DFT results

MS2 gives SrAu2Al3 intermetallic [P6/mmm] an average DOS within approximately ±0.2 eV of the Fermi level of 0.326 states/eV per atom.